BiSiTe3 (P-31m) by r2SCAN+rVV10 => electron effective mass m* 0.28 m_0
NaTbS2 (R-3m) by r2SCAN meta-GGA => electron effective mass m* 0.54 m_0
C5H5CuIN3O2 (P21/c) by r2SCAN+rVV10 => electron effective mass m* 23.00 m_0
Cs4Ag6S5 (P31m) by r2SCAN+rVV10 => electron effective mass m* 0.95 m_0
PdTcF6 (R-3) by r2SCAN meta-GGA => electron effective mass m* 8.10 m_0
Ca3Fe2N4 (Imm2) by r2SCAN meta-GGA => electron effective mass m* 1.80 m_0
Cs2CaCuCl6 (I4/mmm) by r2SCAN+rVV10 => electron effective mass m* 6.80 m_0
NaInCr2O8·2H2O (C2/m) by r2SCAN meta-GGA => electron effective mass m* 4.10 m_0
Sr2ZnWO6 (I4/m) by r2SCAN meta-GGA => electron effective mass m* 2.10 m_0
C12H12AgNO3S (P21) by r2SCAN+rVV10 => electron effective mass m* 3.40 m_0
Ba6AmCl2F12 (P-6) by r2SCAN meta-GGA => electron effective mass m* 0.62 m_0
CsTlAl2Cl8 (R-3) by r2SCAN+rVV10 => electron effective mass m* 0.71 m_0